Computed values

We ran r²SCAN+rVV10 on an adsorbed copper cluster of 5 atoms on clean monoclinic ZrO$_{2}$($\bar{1}$11) (lowest-energy isomer identified, without surface reaction) (remark: this method missed its lab check) and found that its binding energy per atom against isolated adatoms (positive if bound) is 1.17 eV, its energy to detach one atom as an isolated adatom is 1.40 eV, its energy per atom relative to the bulk metal is 1.33 eV, its binding energy per atom against free atoms (positive if bound) is 2.80 eV and its energy to split into adsorbed clusters of 3 and 2 atoms is 1.60 eV.